{"compound": "Ca2Hg3Si", "space_group": "R-3m, #166", "method": "revPBE", "computed band gap E_g [eV]": 0.00}
{"compound": "GeSi2O6", "space_group": "C2", "system": "+0.8% biaxial strain in the (001) plane", "method": "DFT-PBEsol", "computed smallest direct gap [eV]": 4.651}
{"compound": "LuTa3O9", "space_group": "P2_1/m, #11", "system": "ε_biax = -1.5% in the (100) plane", "method": "DFT-PBEsol", "remark": "doubtful", "direction-averaged hole mass m_h (harmonic mean) [m₀]": 1.695}
{"compound": "rock-salt HoAs", "system": "ε_biax = -1.5% in the (110) plane", "method": "PET-OMat-S (machine-learned potential)", "remark": "not the ground state", "strain energy E_s [meV per atom]": 5.529, "mean biaxial stress (tension positive) [GPa]": -2.475}
{"compound": "BaHfIr6Si4", "space_group": "P6/mmm, #191", "method": "DFT-PBE", "remark": "doubtful: it includes the strain energy of another functional's geometry", "formation energy [eV atom⁻¹]": -0.56}
{"compound": "Bi2Te3", "system": "two-dimensional (2D) nanosheet", "method": "PBE+D3(BJ)", "ionization potential [eV]": 5.38}
{"compound": "Hf3GeO8", "space_group": "P-43m, #215", "method": "PBE0", "computed band gap E_g [eV]": 6.87}
{"compound": "Li8PbO6", "space_group": "R-3, #148", "method": "DFT-PBE", "CBM effective mass [m₀]": 0.64}